Simulation summary

Formula	Method	Result
TiCl3 surface species on C54-TiSi2(131) with Si and Ti in the outermost layer (axis lengths a < b < c)	rev-vdW-DF2	adsorption zero-point energy difference, adsorbed minus free state 0.03 eV; net atoms-in-molecules (AIM) charge of the adsorbate -0.28 e; Δφ on adsorption at 1.11 nm² per adsorbate 0.54 eV; top harmonic vibrational frequency of the adsorbed species 404 cm-1
AlF adsorbed on Mo(110)	rev-vdW-DF2	adsorption zero-point energy difference, adsorbed minus free state 0.04 eV; net atoms-in-molecules (AIM) charge of the adsorbate 0.32 e; Δφ on adsorption at 1.12 nm² per adsorbate 0.54 eV; top harmonic vibrational frequency of the adsorbed species 810 cm-1
SiCl3N(CH3)2/TiSi(210) (Si termination, lattice parameters b < c < a)	rev-vdW-DF2	adsorption zero-point energy difference, adsorbed minus free state 0 eV; net atoms-in-molecules (AIM) charge of the adsorbate -0.10 e; Δφ on adsorption at 0.97 nm² per adsorbate -0.52 eV; top harmonic vibrational frequency of the adsorbed species 3041 cm-1
HCHO on the Si-terminated PtSi(011) surface (axes b < a < c)	rev-vdW-DF2	adsorption zero-point energy difference, adsorbed minus free state 0.11 eV; net atoms-in-molecules (AIM) charge of the adsorbate -1.33 e; Δφ on adsorption at 1.58 nm² per adsorbate -0.13 eV; top harmonic vibrational frequency of the adsorbed species 3002 cm-1